Computed values

RPBE//r2SCAN+rVV10 run on initially clean m-HfO2(-111) with an adsorbed HF density of 10.7 × 10¹⁴ cm⁻², reaction HF(g) → HF(surface, split or whole), A = 1.31 nm² per surface cell (remark: not checked against measurements; a rebuilt layer, which a real surface needn't reach) finished: mean energy change of the reaction on going from zero to this coverage = -0.95 eV, coverage-averaged reaction energy, 6.9 nm⁻² → this coverage = -0.46 eV
rev-vdW-DF2//r2SCAN+rVV10 run on I/Cu(111) with 6.1 I atoms nm⁻² adsorbed on the originally clean surface, reaction 1/2 I2(g) → I(surface), A = 0.66 nm² per surface cell (remark: r2SCAN+rVV10 missed its lab check) finished: mean energy change of the reaction on going from zero to this coverage = -1.73 eV, coverage-averaged reaction energy, 4.6 nm⁻² → this coverage = -1.74 eV
r2SCAN+rVV10 run on F/Al(110) with 26.7 F atoms nm⁻² adsorbed on the originally clean surface, reaction HF(g) → F(surface) + 1/2 H2(g), A = 0.90 nm² per surface cell (remark: this method missed its lab check; a rebuilt layer, which a real surface needn't reach) finished: mean energy change of the reaction on going from zero to this coverage = -2.16 eV
r2SCAN+rVV10 run on Cl-terminated Si(111) (one Cl per top Si atom) with 0.9 Cl per nm² replaced by F, reaction Cl(surface) + 1/2 F2(g) → F(surface) + 1/2 Cl2(g), A = 1.15 nm² per surface cell (remark: this method missed its lab check on metals) finished: mean energy change of the reaction on going from zero to this coverage = -2.04 eV